DFT results

Formula & System & Theory & Result & observed \\
\hline
CoAuSn₄ & (101̄0) slab, ~8 Å thick ({211} of the parent cubic lattice) & optB86b-vdW & density of states within about 0.2 eV of the Fermi energy 0.601 states/eV per atom & - \\
(110)-oriented cubic aluminum arsenide surface & 12.1 Å thick & PBEsol+D3(BJ) & calculated lowest direct band-gap energy E_dir 1.525 eV & bulk AlAs (zincblende, F-43m): smallest direct gap 2.95 eV (300 K) \\